| Crystal | Symmetry | Functional | Result |
|---|---|---|---|
| PbPoO$_3$ | Pna2$_1$, #33 | HSE06 with spin-orbit coupling | spin splitting at the conduction edge in HSE06 369 meV; linear coefficient of the conduction edge's spin splitting in HSE06 1.09 eV Å; share of Rashba's pattern in the conduction edge's spins in HSE06 50 %; share of the conduction edge's spins on one axis in HSE06 100 %; overall share of the conduction edge's spins on one axis in HSE06 100 %; valley splitting of the valence edge in HSE06 0.000 meV |
| LiO$_2$ | P6$_3$/mmc, #194 | r2SCAN meta-GGA | shear modulus 39 GPa; Young's modulus 97 GPa |
| NbTiBaRbO$_6$ | P4mm, #99 | an independent-particle absorption spectrum (r²SCAN+rVV10, shifted to HSE06's gap) | calculated height of the onset of absorption above the band gap 1.42 eV; birefringence at 589 nm 0.110; refractive index at 589 nm 2.32 |
| TaHf$_3$Ba$_4$O$_{12}$ | Im$\bar{3}$m, #229 | r2SCAN meta-GGA | density 8.43 g/cm³; energy above competing phases 28 meV/atom; cohesive energy 6.97 eV/atom; states at Fermi level 0.20 per eV per atom |